Simulation summary

PBEsol predicts that BaHfIr6Si4 [P6/mmm] (remark: doubtful) has an electronic DOS in a window of about ±0.4 eV centered on the Fermi energy of 0.359 states/eV per atom.

PBEsol predicts that AlInMn$_4$B$_4$ [#65] ((100)-layered antiferromagnetic order) has an electronic DOS in a window of about ±0.4 eV centered on the Fermi energy of 0.707 states/eV per atom, a largest atomic spin magnetic moment of 0.000 Bohr magnetons and a total energy relative to the ferromagnetically initialized calculation of 0.71 meV per Mn atom.

PBEsol gives Co$_8$Nb$_3$Ta [#160] ((0001) in-plane biaxial strain of -3%) an electronic DOS in a window of about ±0.4 eV centered on the Fermi energy of 1.423 states/eV per atom, a strain-induced change in total energy of 37.85 meV atom⁻¹ and an average of the two in-plane principal stresses (tension taken as positive) of -17.36 GPa.

r2SCAN gives MgTi2O4 [Fd-3m] (-1% biaxial strain in the (001) plane) an electronic DOS in a window of about ±0.4 eV centered on the Fermi energy of 0.434 states/eV per atom, a near-E$_F$ spin polarization of 75.37 %, a largest atomic spin magnetic moment of 0.803 Bohr magnetons, a strain-induced change in total energy of 1.644 meV atom⁻¹ and an average of the two in-plane principal stresses (tension taken as positive) of -2.303 GPa.

PBE gives Al$_3$Cu$_3$MoNb [#6] an electronic DOS in a window of about ±0.4 eV centered on the Fermi energy of 0.555 states/eV per atom.

PBE gives iron(III) arsenate [#63] (remark: doubtful: the average over energy may be far from the value at the Fermi level itself, and can even change the other way) an electronic DOS in a window of about ±0.4 eV centered on the Fermi energy of 0.249 states/eV per atom and a near-E$_F$ spin polarization of -7.13 %.

LDA predicts that Pd$_2$Se$_3$S [#4] ((001) in-plane biaxial strain of +1.5%) has an electronic DOS in a window of about ±0.4 eV centered on the Fermi energy of 0.361 states/eV per atom.

rev-vdW-DF2 gives Mo$_4$WZrN$_6$ [#156] an electronic DOS in a window of about ±0.4 eV centered on the Fermi energy of 0.415 states/eV per atom.

r2SCAN predicts that Ru$_8$Nb$_4$TaTi$_3$ [#99] (at 8 GPa) has an electronic DOS in a window of about ±0.4 eV centered on the Fermi energy of 0.703 states/eV per atom.

vdW-DF predicts that Sn$_6$S [#163] has an electronic DOS in a window of about ±0.4 eV centered on the Fermi energy of 0.503 states/eV per atom.

r2SCAN predicts that NbTa$_5$N$_6$ [#8] (under uniaxial strain of +1% in the [100] direction) (remark: doubtful) has an electronic DOS in a window of about ±0.4 eV centered on the Fermi energy of 0.102 states/eV per atom.

PBEsol predicts that FeMo2 [P-3m1] (P-3m1 order with 42% unlike pairs) has an electronic DOS in a window of about ±0.4 eV centered on the Fermi energy of 0.905 states/eV per atom, a near-E$_F$ spin polarization of 8.25 %, a largest atomic spin magnetic moment of 2.096 Bohr magnetons and a relative energy vs. the P$\bar{3}$m1 ordering with 67% heteroatomic pairs of -18.83 meV atom⁻¹.